We ran rigid-ion Morse (force field) on the (001) surface plane of anatase-type zirconia (space group I41/amd) (thickness t = 10.7 Å) and found that its surface energy σ is 1.69 J/m^2. In the lab, ZrO2 (monoclinic, P21/c) shows a mean surface energy of 2.9 J/m² (surface enthalpy, hydrated surface, averaged over facets, calorimetry on nanoparticles).
When monoclinic Ti2NbCo4Al5 (space group Pm) is calculated with DFT-PBEsol, the mean Ti–neighbor distance (12 nearest neighbors) is 2.669 Å and the mean Nb–neighbor distance (12 nearest neighbors) is 2.682 Å.
When In on the Zn site in cubic ordered Mg0.75Zn0.25O (space group Pm-3m) (substitution level 1/4) is calculated with PET-OMat-S (machine-learned potential), the ΔE_sub is 2.23 eV.
We ran PBE+D3(BJ) on a free-standing 2D crystal of monoclinic Zr2Sn2S5Se3 (space group Pm) (layer number N = 1) and found that its formation enthalpy is -0.86 eV per atom.
When orthorhombic ordered W0.5Mo0.5 (space group Cmmm) is calculated with rev-vdW-DF2, the density of electronic states g(E) within roughly 0.2 eV on either side of the Fermi level is 0.552 states/eV per atom.
We ran PBE+D3(BJ) on monoclinic Tl6Al2Ga4S3Se9 (space group Cm) (remark: doubtful: the gap is so narrow that the bands may be inverted) and found that its electron effective mass is 0.06 m0.
We ran DFT-HSE06 on the (11-20) surface of Al4P2AsSb (space group R3m) (8.1 Å film) and found that its ionization potential (IP) is 5.58 eV.
We ran DFT (LDA) on a free-standing 2D crystal of WReMoS6 (remark: doubtful) and found that its density of electronic states g(E) within roughly 0.4 eV on either side of the Fermi level is 0.463 states/eV per atom.